At the r²SCAN+rVV10 level, SrTh2O2N2 (space group R-3m) shows a V/N of 16.5 Å³ per atom.
At the r2SCAN meta-GGA level, cubic NaLi2P (space group Fm-3m, no. 225) shows a V/N of 15.1 Å³ per atom.
According to r2SCAN meta-GGA, hexagonal Hf2Co9Si8 (space group P6/mmm, no. 191) has a V/N of 11.9 Å³ per atom.
According to r2SCAN meta-GGA, rhombohedral ThUO2N2 (space group R-3m, no. 166) has a V/N of 13.6 Å³ per atom.